formula; symmetry; system; theory; remark; result
gas-phase dissociation NbF5(NMe3) → NbF5 + NMe3; -; -; B2GP-PLYP-D3(BJ)//ωB97X-D3(BJ); not checked against measurements; bond dissociation energy at 0 K 1.40 eV
MgZn₃Se₄; P-43m; Re substituting for Zn (Re(Zn)), an ordered alloy, with chemical potentials relative to the elements of 0 eV for Re and 0 eV for Zn; r²SCAN with HSE06 band edges; "an unsure finite-size correction; not checked against measurements"; formation energy with Fermi level at valence band top (charge +3) 2.12 eV